## aluminum monosulfide [No. 160]
G0W0 with the Bethe-Salpeter equation (from r2SCAN) results
lowest direct excitonic transition energy from G₀W₀ and the Bethe–Salpeter equation: 3.36 eV
calculated exciton binding energy included in the optical gap: 0.51 eV

## Al2GeSe [No. 122]
G0W0 with the Wannier-Mott model (from r2SCAN) results
remark: with the binding by the Wannier-Mott model
lowest direct excitonic transition energy from G₀W₀ and the Bethe–Salpeter equation: 2.26 eV